DFT results

Q: What does r²SCAN give for orthorhombic RbCsO in #62?
A: The density is 4.50 g/cm³, the energy above competing phases is 14 meV/atom and the cohesive energy is 2.50 eV/atom.

Task: estimate the r²SCAN result for monoclinic CaCO<sub>3</sub> in #15.
Answer: calculated least direct gap 5.91 eV

Q: What does r²SCAN give for monoclinic Mg<sub>2</sub>Co<sub>2</sub>O<sub>8</sub>H<sub>7</sub> in #6 (remark: the magnetic order is undecided)?
A: The largest atomic moment is 2.58 μB, the magnetisation is 0.24 T and the lead of parallel spins over the best other order is 0.0 meV per magnetic atom.

Q: What does r2SCAN+rVV10 give for tetragonal ordered CsI<sub>0.25</sub>Cl<sub>0.75</sub> in #123?
A: The net moment is 0.00 μB per atom.

Task: estimate the r²SCAN result for Li3NdSb2 in P-3m1.
Answer: energy of formation -1.00 eV per atom

Task: estimate the r2SCAN with independent particles and HSE06's gap, where absorption reaches 1 per μm result for tetragonal IrBa<sub>2</sub>H<sub>5</sub> in #129 (gap: HSE06, wavelength: 589, thickness: 500).
Answer: photon energy at which absorption reaches 1 per μm 0.79 eV

Task: estimate the PBEsol+DMFT at 600 K result for 2H-MnBaO<sub>3</sub> in #194 (double counting: following, kelvin: 600).
Answer: magnetic ions' share of the states at the poorer edge of the gap by DMFT, taken as 0 if there is no gap or a wide band sets it 59 % and mean lasting moment of the Mn atoms by DMFT 2.9 μB

Q: What does r²SCAN give for monoclinic BeCN<sub>2</sub> in #14?
A: The net moment is 0.00 μB per atom.